Simulation summary

According to HSE06 hybrid DFT, Na3Th(PO4)(P2O7) in P-1 has a calculated E_g of 7.05 eV.
At the HSE06 hybrid DFT level, spinel-type HgAl2Se4 shows a calculated E_g of 1.37 eV.
At the HSE06 hybrid DFT level, Li2YSbS4 in Imma shows a calculated E_g of 2.15 eV.
At the r2SCAN+U level, Ba3Al2MoO8 in P-3m1 shows a calculated E_g of 1.38 eV.
According to r2SCAN+rVV10, Cs2LiRuI6 in P-3m1 has a calculated E_g of 0.51 eV.
At the HSE06 hybrid DFT level, C9H17NO2 in P-1 shows a calculated E_g of 6.60 eV.
According to HSE06 hybrid DFT, SrNiSi in Pnma has a calculated E_g of 0.00 eV.
At the HSE06 hybrid DFT level, C16H28Cl2N4NiO8 in P-1 shows a calculated E_g of 4.85 eV.
At the HSE06 hybrid DFT level, Ag2Cd3Cl8 in C2/m shows a calculated E_g of 3.87 eV.
According to r2SCAN meta-GGA, PbTcF6 in C2/m has a calculated E_g of 2.83 eV.
At the r2SCAN meta-GGA level, Sr2Mg3Au2 in C2/m shows a calculated E_g of 0.00 eV.
At the r2SCAN meta-GGA level, TlBC4N4 in I41/a shows a calculated E_g of 5.38 eV.
According to HSE06 hybrid DFT, LaPuCd2As2O2 in P4mm has a calculated E_g of 1.55 eV.
At the HSE06 hybrid DFT level, BaPuV2O8 in C2/m shows a calculated E_g of 3.27 eV.
At the HSE06 hybrid DFT level, Rb3TlNp3S8 in R-3m shows a calculated E_g of 0.82 eV.
At the r2SCAN meta-GGA level, Ca2Cu3GaGe4 in P-4m2 shows a calculated E_g of 0.00 eV.